First-principles data

Formula	Symmetry	System	Theory	Binding energy relative to the valence band maximum [eV]	Core-level shift [eV]	Initial-state shift [eV]	Final-state contribution to the core-level shift [eV]
ordered Ba0.875Sr0.125TiO3	I4mm, no. 107	XPS O 1s signal, reference: IrO2, in space group 136	r²SCAN	527.77	-2.23	-3.32	1.08
ilmenite zinc metastannate	-	XPS O 1s signal, reference: IrO2, in space group 136	r²SCAN	528.26	-1.74	-3.23	1.48
Mg3ZnO4	Cm	O 1s core level, reference: IrO2, in space group 136	r²SCAN	528.29	-1.71	-3.94	2.23
Cu2 O2 Sr1	I4_1/amd, no. 141	XPS Sr 3d signal, reference: strontium, in space group 225	r²SCAN	132.82	-1.38	-2.69	1.31